compound	space group	case	functional	remark	result	expt.
ordered Sn$_{0.25}$Ge$_{0.125}$Si$_{0.625}$	P3m1	biaxially strained by +1.6% in the (0001) plane	DFT-PBEsol	-	lowest optical phonon at the zone centre (negative if imaginary) 45.15 cm⁻¹	-
CaFe$_{2}$S$_{4}$	I4/m	-	DFT-PBEsol	-	formation energy -0.83 eV per atom	-
HgSe$_{4}$SiTl$_{2}$	I-42m	ε$_{biax}$ = +3% in the (100) plane, all other strains zero	DFT-PBEsol	without LO-TO splitting	highest zone-center phonon frequency 383 cm⁻¹	-
Mo$_{10}$TaTi	C2/m	-	DFT (r2SCAN)	-	density of states within about 0.4 eV of the Fermi level 0.477 states/eV per atom; highest zone-centre vibration of the computed cell 285.1 cm⁻¹; energy of mixing from TiMo5 and TaMo5 in the Cmmm structure -1.710 meV/atom	-
rock-salt barium oxide	-	biaxially strained by +1.2% in the (001) plane	DSH	-	calculated smallest direct gap 4.622 eV	unstrained BaO (NaCl type, Fm-3m): smallest direct gap = 3.98 eV (single crystal, 2 K, direct gap at X point)
CdCs$_{2}$Se$_{2}$	Ibam	-	SCAN+rVV10	-	mean electron effective mass 0.27 electron masses	-
NiPt$_{3}$Si$_{8}$	Pm-3m	-	hybrid DFT (HSE06)	-	density of states within about 0.4 eV of the Fermi level 0.238 states/eV per atom	-
Ca$_{3}$F$_{2}$Sn	Cmcm	biaxially strained by +1.6% in the (001) plane	r²SCAN+D3(BJ)	-	lowest optical phonon at the zone centre (negative if imaginary) 55.23 cm⁻¹; mean electronic relative permittivity 9.047; long-wavelength refractive index (mean over directions) 3.008	-
BiS$_{12}$Sb$_{5}$Sc$_{2}$	P1	-	DFT (r2SCAN)	doubtful	hole mass (harmonic mean over directions) 0.846 m_e	-
BaNbCuAs2	I-4m2	-	DFT-PBEsol	-	bulk modulus 70 GPa	-
Ag$_{4}$CaZn$_{2}$	I4/mmm	-	hybrid DFT (HSE06)	without LO-TO splitting	highest zone-center phonon frequency 184 cm⁻¹	-
L21 AlCu$_{2}$Sc	-	-	hybrid DFT (HSE06)	-	formation energy -0.45 eV per atom	-